Calculated properties

At the transition-state theory on ωB97M-V//r2SCAN+rVV10 level, the reaction Ru(chd)(CO)3 → RuC9H8O3(NH2)* (in which the surface's Si-N bond parts, with what it took from the surface in brackets; Ru(chd)(CO)3 = tricarbonyl(1,3-cyclohexadiene)ruthenium) at a full inhibitor layer of acetylacetone (enol) (bound by Hacac + NH2* → C5H7O2* + NH3; 3.4 per nm²) on a-Si3N4 with an areal density of 4.3 per nm² for NH2 and 4.3 per nm² for NH (1.16 nm² slab cell, gas phase at 10 Pa) (remark: not checked against measurements; from a constrained structure, not a true saddle; its edge-sharing tetrahedra may be unusually reactive; one patch of a glass that a learned potential made; the slab has a lower form; with estimated vibrations) shows a log10 of the surface reaction rate constant relative to the adsorbed state, k in s⁻¹, T = 250 °C of -32.2.
According to transition-state theory on optB88-vdW//r2SCAN+rVV10, the reaction MoCl5 → MoCl4* + Cl* at a full inhibitor layer of benzenethiol (bound by PhSH + OH* → C6H5S* + H2O; 2.7 per nm²), less one molecule per cell, on amorphous Al2O3 surface bearing 7.2 OH groups per nm² (1.11 nm² slab cell, gas phase at 10 Pa) (remark: not checked against measurements; one patch of a glass that a learned potential made; the slab has a lower form; with estimated vibrations) has a log10 of the surface reaction rate constant relative to the adsorbed state, k in s⁻¹, T = 400 °C of 6.5.
According to transition-state theory on optB88-vdW//r2SCAN+rVV10, the reaction HfI4 → HfI3* + I* at a full inhibitor layer of butanal (bound by butanal → C4H7O* + ½ H2; 4.0 per nm²) on W (110), bare (1.48 nm² slab cell, gas phase at 10 Pa) (remark: not checked against measurements; from a constrained structure, not a true saddle; the inhibitors move aside, over an unknown barrier; with estimated vibrations) has a log10 of the surface reaction rate constant relative to the adsorbed state, k in s⁻¹, T = 250 °C of -9.9.
At the transition-state theory on HSE06-D3(BJ)//r2SCAN+rVV10 level, the reaction O-[C3H9Si]* + HfCl4 → O-HfCl3* + [C3H9Si]Cl at a full inhibitor layer of (dimethylamino)trimethylsilane (bound by SiMe3(NMe2) + H* → SiC3H9* + C2H7N; 2.8 per nm²), less one molecule per cell, on amorphous SiO2 with 4.1 OH per nm² (1.45 nm² cell, gas at 10 Pa) (remark: not checked against measurements; one patch of a glass that a learned potential made; the slab has a lower form; with estimated vibrations) shows a log10 of the surface reaction rate constant relative to the adsorbed state, k in s⁻¹, T = 250 °C of -3.4.
According to transition-state theory on rev-vdW-DF2//r2SCAN+rVV10, the reaction [C2H5O]* + Ru(chd)(CO)3 → [C2H5O]Ru(chd)(CO)2* + CO (Ru(chd)(CO)3 = tricarbonyl(1,3-cyclohexadiene)ruthenium) at a full inhibitor layer of ethanol (bound by EtOH → C2H5O* + ½ H2; 5.7 per nm²), less one molecule per cell, on Ru (0001), bare (1.57 nm² slab cell, gas phase at 10 Pa) (remark: not checked against measurements; from a constrained structure, not a true saddle; the top may be a constrained point on the way into the layer; with estimated vibrations) has a log10 of the surface reaction rate constant relative to the adsorbed state, k in s⁻¹, T = 250 °C of 0.3.
At the transition-state theory on rev-vdW-DF2//r2SCAN+rVV10 level, the reaction O-[C4H12NSi]* + HfCpCl3 → O-Hf(C5H5)Cl2* + [C4H12NSi]Cl (HfCpCl3 = trichloro(cyclopentadienyl)hafnium) at a full inhibitor layer of bis(dimethylamino)dimethylsilane (bound by SiMe2(NMe2)2 + H* → SiC4H12N* + C2H7N; 1.7 per nm²) on amorphous HfO2 surface bearing 6.7 OH groups per nm² (1.19 nm² slab cell, gas phase at 10 Pa) (remark: not checked against measurements; an unconfirmed saddle; one patch of a glass that a learned potential made; with estimated vibrations) shows a log10 of the surface reaction rate constant relative to the adsorbed state, k in s⁻¹, T = 250 °C of -6.9.